Calculated properties

Compound	Case	Functional	Remark	Result
otherwise clean Ge(111)-(2×2) with adatoms	reaction H* + H* → H2(g) (recombinative desorption) at an adatom and the nearest rest atom (Ge-H and Ge-H), 1.66 nm² cell	HSE06-D3(BJ)//r2SCAN+rVV10	r2SCAN+rVV10 missed its lab check on barriers; other bonds change too	activation barrier 1.45 eV; reverse barrier (from the adsorbed products) 0.84 eV
OH-terminated α-cristobalite SiO2(101), 4.9 single SiOH/nm²	reaction O-Si(SiCl3)Cl2* + H → O-Si(SiCl3)Cl* + HCl (ligand's removal by a hydrogen atom; following O-H* + Si2Cl6 → O-Si(SiCl3)Cl2* + HCl; the grafted Si is bonded to one O of the surface; SiCl3 = trichlorosilyl), 1.63 nm² cell	HSE06-D3(BJ)//r2SCAN+rVV10	not checked against measurements	activation barrier (from the adsorbed state) 0.63 eV; transition-state energy (relative to the separated reactants) 0.61 eV; reverse barrier (from the adsorbed products) 0.72 eV; overall barrier (largest rise from any state to a later one, desorption included) 0.63 eV
bare Ru(0001)	reaction Si(nPr)(OMe)3 → Si(nPr)(OMe)2* + OMe* (Si(nPr)(OMe)3 = trimethoxy(propyl)silane), 1.01 nm² cell	optB88-vdW//r2SCAN+rVV10	r2SCAN+rVV10 missed its lab check on barriers	activation barrier (from the adsorbed state) 0.22 eV; transition-state energy (relative to the separated reactants) -1.35 eV
β-Si3N4(0001) with 6.0 NH2 and 6.0 NH per nm²	reaction Hf-N-H* + AlMe3 → Hf-N-AlMe2* + CH4 (next cycle's ligand exchange; following N-H* + HfCl4 → N-HfCl3* + HCl and then N-HfCl3* + NH3 → N-HfCl2(NH2)* + HCl and then N-HfCl2(NH2)* + NH3 → N-HfCl(NH2)2* + HCl and then N-HfCl(NH2)2* + NH3 → N-Hf(NH2)3* + HCl; the grafted Hf is bonded to one N and two NH2 of the surface), 1.50 nm² cell	HSE06-D3(BJ)//r2SCAN+rVV10	r2SCAN+rVV10 missed its lab check on barriers	activation barrier (from the adsorbed state) 1.35 eV; transition-state energy (relative to the separated reactants) -0.61 eV; reverse barrier (from the adsorbed products) 1.86 eV